First-principles data

We ran ωB97M-V//PBE0-D3(BJ) on the gas-phase reaction Hf(OtBu)4 + H2S → Hf(OtBu)3(SH) + tBuOH (remark: not checked against measurements; the saddle lies below the separated products; the barrier from the reactants' complex may be much higher) and found that its single-step enthalpy barrier at 298 K from separated reactants is 6.1 kJ/mol, its single-step Gibbs energy of the transition state relative to separated reactants at 298 K and 1 bar is 66 kJ/mol, its single-step Gibbs energy of the transition state relative to separated reactants at 500 K and 1 bar is 107 kJ/mol and its single-step Gibbs energy of the transition state relative to separated reactants at 700 K and 1 bar is 148 kJ/mol. When an O atom (neighbours Ga at 1.79 Å (which has 4 O), Ga at 1.82 Å (5 O); 3.53 Å from the defect) at an O vacancy holding one H (charge -1; as H on metal; the missing O was bonded to 2 Ga and 2 Zn; nearest metals Ga at 1.1 Å, Ga at 1.7 Å, Zn at 2.5 Å, Ga at 3.2 Å and Zn at 3.4 Å) in non-crystalline Ga-Zn oxide of metal composition Ga:Zn = 2:1 is calculated with r²SCAN (remark: not checked against measurements; a learned potential made the glass; metals trap two of the electrons, and in HSE06 such forms are almost never as stable as charge +1; includes a lasting rearrangement of the glass; without the cell's charged background, about 0.2 eV higher per unit of positive charge; with the core hole its sign may differ), the initial-state chemical shift of the O 1s binding energy from its mean in the defect-free film is -0.98 eV and the change in the atom's initial-state O 1s binding energy on introducing the defect is -0.75 eV. We ran LAK + defect scattering theory on off-center H_Al in TiAl$_3$ in I4/mmm (Al site (2b) in the TiAl3-type structure) (remark: not checked against measurements) and found that its average residual resistivity per at.% over crystal directions, dilute limit is 11.2 μΩ cm per at.%. We ran HISS on an O vacancy holding two H in amorphous InGaZnO4 (cooled at 3 K/ps) (8 sampled sites that can trap electrons, Fermi level at the conduction band minimum) (remark: a learned potential made the glass; not checked against measurements) and found that its percentage of sites whose stable charge state is +2 is 88 % and its percentage of sites whose stable charge state is 0 is 12 %. We ran HSE06 ΔSCF on r²SCAN geometries on an In atom (neighbours O at 2.07, 2.08, 2.13, 2.20, 2.30 and 2.57 Å; nearest metal Ga at 3.34 Å; 2.49 Å from the defect) at interstitial H (charge +1; as a hydroxyl; nearest metals Zn at 2.4 Å, In at 2.5 Å, In at 2.7 Å, Ga at 3.0 Å and In at 3.0 Å) in amorphous oxide with a metal composition of In:Ga:Zn = 3:1:2 (remark: not checked against measurements; a learned potential made the glass; without the cell's charged background, about 0.2 eV higher per unit of positive charge) and found that its In 3d core-level shift (CLS) from the mean In binding energy in the pristine film is -0.02 eV. We ran r²SCAN+rVV10 on rescaled PBEsol geometries on the Co impurity on the (110) surface of Mo in Im$\bar{3}$m (one Co solute per 8.1 Å of ledge, unreconstructed vicinal (5 4 $\bar{1}$) face with ledges along [1$\bar{1}$1] and terraces 11.5 Å across, energy zero taken as Co embedded mid-terrace in the top layer, replacing one Mo) (remark: not checked against measurements; a single point with large forces left, so relaxing it would change the energy; relaxed with another moment than this method's) and found that its site energy E$_{site}$ of an impurity substituting for a host Mo atom in the step-edge row is -0.26 eV, its site energy of the solute embedded in the lower terrace in place of a top-layer molybdenum atom at the step foot is 0.37 eV, its E$_{site}$ (solute adatom attached to the step, μ_Mo = E$_{bulk}$ per atom) is 0.06 eV and its site energy as a terrace adatom (extra Mo atom referenced to the bulk) is 0.56 eV. When the reaction HfCp(NMe2)3 → C11H22HfN3* + H* (by C-H scission; HfCp(NMe2)3 = (cyclopentadienyl)tris(dimethylamido)hafnium) at a full inhibitor layer of diethyl sulfide (bound by Et2S → C2H5S* + C2H5*; 2.5 per nm²) on clean Ru(0001) (cell footprint 1.57 nm²) is calculated with optB88-vdW//r²SCAN+rVV10 (remark: not checked against measurements; the inhibitors move aside, over an unknown barrier), the E(adsorbed products) − E(separated reactants) is -0.07 eV. We ran r²SCAN on a Ga atom (bonded to 5 O at 1.93 to 2.00 Å) in non-crystalline In-Ga oxide of metal composition In:Ga = 2:1 (defect-free, melt-quenched sample 2) (remark: such values missed their lab check; a learned potential made the glass) and found that its ⁷¹Ga quadrupolar coupling constant C_Q is 15.2 MHz and its electric field gradient asymmetry parameter is 0.87. We ran r²SCAN+rVV10 on a rutile TiO$_2$ supercell (8 formula units) with 2 Al substituting for Ti and 2 F for O (most stable of the configurations tested, unstressed, monoclinic Cm, axes as in ideal rutile with a ≤ b) (remark: this method missed its lab check; undoped rutile TiO2 comes out much too soft) and found that its frequency of the soft mode polarized along a is 100 cm^-1, its soft phonon frequency for polarization along b is 100 cm^-1, its soft-mode wavenumber along c is 152 cm^-1, its soft-mode fraction of the ionic dielectric constant along a is 0.23, its ratio of the soft-mode dielectric strength to the ionic permittivity along b is 0.23 and its c-axis soft-mode contribution normalized to the c-axis ionic dielectric constant is 0.49. When an O atom (in ClMoO2; bonded to Mo) of the adsorbed product of the step MoO2Cl2 → MoO2Cl* + Cl* on bare Ge(100) p(2×2) surface with tilted dimers (adsorption density 0.78 nm⁻²) is calculated with r²SCAN+rVV10 (remark: the product may have lower forms), the interatomic distance between bonded O and Mo atoms is 1.68 Å and the height above the topmost non-hydrogen atom of the adsorbate-free surface is 0.7 Å. We ran ωB97M-V//ωB97X-D3(BJ) on the gas-phase oxidative addition CoCp(CO) + NH3 → CoH(NH2)Cp(CO) and found that its Eckart transmission coefficient at 100 °C for the highest-energy transition state of the singlet path is 1.8, its Eckart transmission coefficient at 200 °C for the highest-energy transition state of the singlet path is 1.5, its Eckart transmission coefficient at 300 °C for the highest-energy transition state of the singlet path is 1.3 and its Eckart transmission coefficient at 400 °C for the highest-energy transition state of the singlet path is 1.2. When the reaction Mo((CH3)3CN)2(N(CH3)2)2(NH2)* → Mo((CH3)3CN)2(N(CH3)2)(NH2)* + N(CH3)2* on Mo/N-terminated β-Mo2N(001) is calculated with harmonic transition-state theory on optB88-vdW//rev-vdW-DF2 (remark: the same calculation in rev-vdW-DF2 missed its lab check on barriers), the log10 of the forward rate constant in s⁻¹ at 200 °C is 11.5, the log10 of the forward rate constant in s⁻¹ at 300 °C is 11.8, the log10 of the forward rate constant in s⁻¹ at 400 °C is 12.0 and the log10 of the reverse rate constant in s⁻¹ at 300 °C, per site at unit coverages is -5.6. We ran B3LYP-D4/C-PCM on the first transition state in the aqueous cleavage of the Ge-Si bond of Ge(SiH3)(OH)2-SiH3 (a cluster model of SiGe) by F⁻ with NH4⁺ (3 further explicit waters, etchant at 1 mol/L, its parts already together, associative path; at this point: Ge-F forms) and found that its r(Ge–Si_leaving) is 2.404 Å, its unsigned wavenumber of the imaginary mode is 51 cm^-1, its r(Ge–F, forming) is 2.884 Å and its angle of the bond being formed to the leaving-group bond is 83 deg. We ran transition-state theory on optB88-vdW//r²SCAN+rVV10 on the reaction Mo(cht)(CO)2* + H2 → MoH(cht)(CO)2* + H* (with that H on an atom that held the fragment) on NH$_2$/NH-terminated amorphous Si$_3$N$_4$ (4.3 and 4.3 groups/nm², respectively) following the adsorption step Mo(cht)(CO)$_3$ → Mo(cht)(CO)$_2$* + CO (surface cell area 1.16 nm², p = 10 Pa) (remark: not checked against measurements; a lower path may exist; its edge-sharing tetrahedra may be unusually reactive; one patch of a glass that a learned potential made; other bonds change too; the adsorbed and transition states count from slightly different forms of the surface; the product can fall back, so it assumes a further step that takes 1 s; the reference surface relaxed to a lower form; the slab has a lower form; with estimated vibrations) and found that its log10 of the net rate per site in s⁻¹ at 150 °C, ignoring competing reactions is -18.7, its log10 of the net rate per site in s⁻¹ at 250 °C, ignoring competing reactions is -17.2, its log10 of the net rate per site in s⁻¹ at 350 °C, ignoring competing reactions is -16.2 and its log10 of the net rate per site in s⁻¹ at 450 °C, ignoring competing reactions is -15.5. We ran binary-encounter-Bethe (BEB) theory on Hartree-Fock orbitals with an ωB97M-V threshold on gaseous SiPhF3 (name: trifluoro(phenyl)silane) (remark: not checked against measurements) and found that its total electron-impact ionization cross section Q$_{ion}$(70 eV) is 15.8 Å², its total electron-impact ionization cross section Q$_{ion}$(100 eV) is 16.0 Å², its total electron-impact ionization cross section Q$_{ion}$(200 eV) is 13.5 Å², its total electron-impact ionization cross section Q$_{ion}$(500 eV) is 8.30 Å² and its total electron-impact ionization cross section Q$_{ion}$(1000 eV) is 5.14 Å². When the gas-phase reaction B(OtBu)3 + HF → BF(OtBu)2 + tBuOH is calculated with ωB97M-V//PBE0-D3(BJ) (remark: not checked against measurements; the barrier from the reactants' complex may be much higher), the single-step enthalpy barrier at 298 K from separated reactants is 62.7 kJ/mol, the single-step Gibbs energy of the transition state relative to separated reactants at 298 K and 1 bar is 104 kJ/mol, the single-step Gibbs energy of the transition state relative to separated reactants at 500 K and 1 bar is 133 kJ/mol and the single-step Gibbs energy of the transition state relative to separated reactants at 700 K and 1 bar is 162 kJ/mol.